GdHgAsO (P4/nmm, tetragonal) by DFT-PBEsol -> theoretical density 9.891 g/cm3, mean nearest-neighbor separation 2.550 Å, lattice constant a 4.102 Å, cell length c 8.955 Å, mean distance between the mercury site and the 8 closest atoms 2.847 Å
CoPd2Ni3GeSi5 (Pmm2, orthorhombic) by DFT-PBEsol -> ΔEf -0.49 eV atom⁻¹
Mn3AlB4 (Pmmm, orthorhombic), biaxial ε∥ = +2%, (001) plane by SevenNet-l3i5 (machine-learned potential) (remark: doubtful: it relaxed to a cell whose proportions differ from the given one's by over 8%) -> cell volume per atom 8.8 A^3/atom
Cd5S2SeTe2 (I4mm) by DFT (LDA) -> DOS within ~0.2 eV of EF 0.155 states/eV per atom